the Al (110)/PtSe2 monolayer junction was studied in r²SCAN+rVV10, where its unrelaxed interfacial cleavage energy equals 0.871 J/m2, its vertical separation dz at the interface equals 2.37 Å, its work function Φ of the contact equals 4.10 eV and its change in vacuum level upon adsorption of the 2D material equals 0.726 eV. Within r²SCAN+rVV10, the Pm-3m NiAl (110)/P63/mmc Hf (10-11) interface is found to have a W_sep of 3.74 J/m2, a shortest film–substrate distance of 2.47 Å and a contact potential difference (CPD) of 0.911 eV. the Fm-3m NaBr (100)/Pnma Sb2Se3 (100) interface was studied in r²SCAN+rVV10, where its W_sep equals 0.171 J/m2, its shortest film–substrate distance equals 3.26 Å and its dipole-induced potential shift at the interface equals 0.00199 eV. the P6/mmm VB2 (10-11)/P63/mmc Ti3AlC2 (0001) interface was studied in r²SCAN+rVV10, where its W_sep equals 4.64 J/m2, its shortest film–substrate distance equals 2.18 Å and its contact potential difference (CPD) equals -0.0877 eV. the 2D heterostructure WS2/PtSTe was studied in r²SCAN+rVV10 with HSE06 band edges, where its CBM of WS2 relative to PtSTe equals 0.00831 eV. Within a learned potential, on a structure that it relaxed and DFT didn't, PrIr3Ga2 [P6/mmm] (partner: Cu(111)) is found to have a Wad on Cu(111) (MLIP energies and geometry, not DFT-relaxed) of 2.88 J/m2 and a wetting ratio with Cu(111) from a machine-learned potential (structure relaxed with that potential, not with DFT) of 0.81. the 2D heterostructure ZrSe2/MoSeS was studied in r²SCAN+rVV10 with HSE06 band edges (remark: this method failed a lab check: barrier for holes), where its VBM of MoSeS relative to ZrSe2 equals -0.316 eV. the Fm-3m Rh (111)/Pm-3m PdCu3 (111) interface was studied in r²SCAN+rVV10, where its W_sep equals 4.15 J/m2, its shortest film–substrate distance equals 2.62 Å and its contact potential difference (CPD) equals 0.381 eV. I4/mmm Y2BiO2 (001)/P63mc ZnO (11-20) was studied in r²SCAN+rVV10 with HSE06 band edges (remark: this method failed a lab check: a barrier's change between two metals on one substrate), where its Schottky barrier to the conduction band equals -0.0543 eV and its Schottky barrier to the valence band equals 2.58 eV. the InAs1−xPx (x = 0.8125)/InxAl1−xAs (x = 0.375) interface grown on InP(001) was studied in HSE06 with spin–orbit coupling, where its CBM of In0.375Al0.625As relative to InAs0.1875P0.8125 equals 0.495 eV, its VBM of InAs0.1875P0.8125 relative to In0.375Al0.625As equals -0.0509 eV, its computed band gap of InAs0.1875P0.8125 equals 1.17 eV and its computed band gap of In0.375Al0.625As equals 1.61 eV. YU2C3 [No. 139] was studied in r²SCAN, where its formation enthalpy equals -0.3 eV atom⁻¹. Within r²SCAN, HfNbS [No. 62] is found to have a shear modulus G of 83 GPa and a modulus of elasticity of 215 GPa. Within r²SCAN+rVV10, Im-3m Ta(110) on Fm-3m ZrN(100), fit 2 is found to have a W_sep of 3.21 J/m2, a shortest film–substrate distance of 2.25 Å and a contact potential difference (CPD) of 2.85 eV. the ZnxCd1−xSe (x = 0.3125)/ZnxMg1−xSe (x = 0.5) interface grown on Zn0.375Cd0.625Se(001) was studied in HSE06 with spin–orbit coupling, where its CBM of Zn0.5Mg0.5Se relative to Zn0.3125Cd0.6875Se equals 0.785 eV, its VBM of Zn0.3125Cd0.6875Se relative to Zn0.5Mg0.5Se equals 0.341 eV, its computed band gap of Zn0.3125Cd0.6875Se equals 1.57 eV and its computed band gap of Zn0.5Mg0.5Se equals 2.70 eV. Within rev-vdW-DF2, Sc3N2 [R-3m] is found to have a volume of 14 Å³/atom. Within GGA-PBEsol, W2Be [I4/mcm] is found to have a mass density of 16.21 g/cm3, an energy above the convex hull of competing phases of 44 meV/atom and a total DOS at the Fermi energy of 0.34 per eV per atom.